{"compound": "Sr2YSbO6", "space_group": "#14", "system": "La dopant on a Sr site, in the growth that favours it most", "method": "r²SCAN with HSE06 band edges", "formation energy E_f of the defect with charge +1 for a Fermi level at the top of the valence band [eV]": -3.13, "formation energy E_f of the defect with charge -1 for a Fermi level at the top of the valence band [eV]": 6.68}
{"compound": "ordered ZnTe0.5Se0.5", "space_group": "#160", "system": "vacant Zn site, site 3a at 0 0 0.49, in the growth that favours it most", "method": "r²SCAN+rVV10 with HSE06 band edges", "formation energy E_f of the defect with charge +2 for a Fermi level at the top of the valence band [eV]": 2.81, "formation energy E_f of the defect with charge 0 for a Fermi level at the top of the valence band [eV]": 2.06, "formation energy E_f of the defect with charge -1 for a Fermi level at the top of the valence band [eV]": 2.12, "formation energy E_f of the defect with charge -2 for a Fermi level at the top of the valence band [eV]": 2.37}
{"compound": "Sc2TeSe2", "space_group": "#71", "system": "vacant Sc site, in the growth that favours it most", "method": "r²SCAN+rVV10 with HSE06 band edges", "formation energy E_f of the defect with charge +3 for a Fermi level at the top of the valence band [eV]": 2.95, "formation energy E_f of the defect with charge +2 for a Fermi level at the top of the valence band [eV]": 2.80, "formation energy E_f of the defect with charge +1 for a Fermi level at the top of the valence band [eV]": 2.66, "formation energy E_f of the defect with charge 0 for a Fermi level at the top of the valence band [eV]": 3.08, "formation energy E_f of the defect with charge -1 for a Fermi level at the top of the valence band [eV]": 3.41, "formation energy E_f of the defect with charge -2 for a Fermi level at the top of the valence band [eV]": 3.51}
{"compound": "antipolar orthorhombic zirconia", "system": "O self-interstitial, in the growth that favours it most", "method": "r²SCAN with HSE06 band edges", "remark": "further charges may be stable", "formation energy E_f of the defect with charge 0 for a Fermi level at the top of the valence band [eV]": 2.98, "formation energy E_f of the defect with charge -1 for a Fermi level at the top of the valence band [eV]": 5.63, "formation energy E_f of the defect with charge -2 for a Fermi level at the top of the valence band [eV]": 7.57}
{"compound": "CuPt-ordered GaAs0.5P0.5", "system": "P antisite on the As site, in the growth that favours it most", "method": "r²SCAN with HSE06 band edges", "formation energy E_f of the defect with charge 0 for a Fermi level at the top of the valence band [eV]": 0.12}
{"compound": "chalcopyrite zinc germanium arsenide", "system": "vacant As site, in the growth that favours it most", "method": "r²SCAN with HSE06 band edges", "remark": "further charges may be stable", "formation energy E_f of the defect with charge 0 for a Fermi level at the top of the valence band [eV]": 2.00, "formation energy E_f of the defect with charge -1 for a Fermi level at the top of the valence band [eV]": 2.26}
{"compound": "zinc-blende GeSi", "space_group": "F-43m", "system": "Cu on Si's site, in the growth that favours it most", "method": "r²SCAN with HSE06 band edges", "remark": "further charges may be stable", "formation energy E_f of the defect with charge 0 for a Fermi level at the top of the valence band [eV]": 2.01, "formation energy E_f of the defect with charge -1 for a Fermi level at the top of the valence band [eV]": 2.39, "formation energy E_f of the defect with charge -2 for a Fermi level at the top of the valence band [eV]": 3.26, "formation energy E_f of the defect with charge -3 for a Fermi level at the top of the valence band [eV]": 4.54}
{"compound": "indium gallium zinc oxide", "space_group": "#160", "system": "Sc dopant on a Zn site, in the growth that favours it most", "method": "r²SCAN with HSE06 band edges", "remark": "further charges may be stable", "formation energy E_f of the defect with charge +1 for a Fermi level at the top of the valence band [eV]": -2.59, "formation energy E_f of the defect with charge 0 for a Fermi level at the top of the valence band [eV]": 0.39}